First-principles data

Task: estimate the SevenNet-0 (machine-learned potential) result for SnZr3O8 (space group I-42m, No. 121) (remark: doubtful: the cell and its end members may not have kept one structure).
Answer: mixing energy relative to ZrO2 and SnO2 in the P42/nmc structure -11.01 meV/atom